DFT results

Compound & Symmetry & Functional & Average interband contribution to Im(ε) in the 800–2500 nm range \\
\hline
V2Ru3In & P4/mmm & DFT-r2SCAN & 34 \\
La2RhGe & P21/m & DFT-r2SCAN & 25 \\
Ba2ZnGa5 & Cmcm & DFT-r2SCAN & 27 \\
La2IrAu3Ge4 & P4mm & DFT-r2SCAN & 30 \\
ErNiSi2 & Cmcm & DFT-r2SCAN & 21 \\
SrPdGeN & P4/nmm & DFT-r2SCAN & 7.6 \\
TaCo2Ru & P4/mmm & DFT-r2SCAN & 36 \\
YSc2Rh4Zn & R-3m & DFT-r2SCAN & 43 \\
La5In4Sn & P4/mmm & DFT-r2SCAN & 38 \\
Ti2Mo6Al & C2/m & DFT-r2SCAN & 70 \\
Fe4ZnGaC2 & P-6m2 & DFT-r2SCAN & 26 \\
Zr2Ni2Zn & P4/mbm & DFT-r2SCAN & 44 \\